Calculated properties

When NaCl3 (sodium trichloride) (space group R-3m) (uniaxial strain ∥ [1-100]: +1%, transverse dimensions constant) is calculated with r2SCAN (remark: doubtful), the hole conductivity effective mass (directional harmonic mean) is 2.340 m_e.
We ran r2SCAN on monoclinic hafnium dioxide (space group P21/c) (remark: doubtful) and found that its hole conductivity effective mass (directional harmonic mean) is 2.546 m_e.